compound & case & functional & length of the newly formed P-Ge bond in the product [angstrom] & length of the newly formed Cl-Ge bond in the product [angstrom] \\
\hline
clean Ge(001)-2×1 & reaction PCl3(g) → PCl2* + Cl* (dissociative adsorption; the two halves go to facing atoms of two dimer rows) at whichever two nearby dimer atoms give the lowest path (bare Ge and bare Ge), 2.56 nm² cell & r2SCAN+rVV10 & 2.37 & 2.22 \\